According to r2SCAN+rVV10, O2 on α-cristobalite SiO2(101) with 4.9 single silanols per nm² (intact molecule, surface coverage 0.61 nm^-2) has an energy cost of deforming the surface to its adsorbed geometry of 0.00 eV, a deformation energy of the adsorbate of 0.00 eV, an interaction energy (E_int) of the distorted fragments, adsorbate and surface of -0.16 eV, a nonlocal correlation contribution to the adsorption energy (dispersion) of -0.10 eV, an adsorption ΔZPE of 0.02 eV and a highest harmonic wavenumber of the adsorbate of 1621 cm⁻¹.

According to r2SCAN+rVV10, CoCp(CO)2 adsorbed on hydroxylated α-Al2O3(0001), with 15.3 bridging OH per nm² (intact molecule, surface coverage 0.73 nm^-2) has an energy cost of deforming the surface to its adsorbed geometry of 0.04 eV, a deformation energy of the adsorbate of 0.01 eV, an interaction energy (E_int) of the distorted fragments, adsorbate and surface of -0.88 eV and a nonlocal correlation contribution to the adsorption energy (dispersion) of -0.43 eV.

According to r2SCAN+rVV10, SiH3(NiPr2) on mono-F-terminated Si(100)-(2×1), both dimer atoms carrying one F each (intact molecule, surface coverage 0.85 nm^-2) (remark: at best metastable, as a reacted form is lower in r2SCAN+rVV10) has an energy cost of deforming the surface to its adsorbed geometry of 0.04 eV, a deformation energy of the adsorbate of 0.03 eV, an interaction energy (E_int) of the distorted fragments, adsorbate and surface of -0.63 eV and a nonlocal correlation contribution to the adsorption energy (dispersion) of -0.34 eV.